r²SCAN predicts that tetragonal Sc2ZrSi2 (scandium zirconium silicide) [#127] has an unscreened free-electron (Drude) plasma energy of 2.83 eV, a lowest principal unscreened plasma frequency of 2.73 eV, a lowest plasmon excitation energy of 16.21 eV, a solar absorptance α_s (opaque) of 48 %, a luminous transmittance T_lum for a 10 nm thin film of 32 % and a width of the hyperbolic frequency range of 0.00 eV.
r²SCAN gives cubic MgRuPdSn intermetallic [#216] a 450 nm reflectance of 37 %, a 550 nm reflectance of 46 %, a 633 nm reflectance of 53 % and a 650 nm reflectance of 54 %.
r²SCAN predicts that orthorhombic La2Pd3Al5 intermetallic [#72] has a product of resistivity and electron mean free path along the least favourable axis of 39.3 ×10⁻¹⁶ Ω m².
r²SCAN predicts that BaPtV2O8 [C2/m] has a B/G ratio of 1.91, a compressional wave velocity of 4.31 km s⁻¹, a shear-wave speed c_s of 2.39 km s⁻¹, an average sound speed v_avg of 2.67 km s⁻¹, a Debye temperature θ_D of 321 K and a minimum lattice thermal conductivity κ_min of 0.83 W m⁻¹ K⁻¹.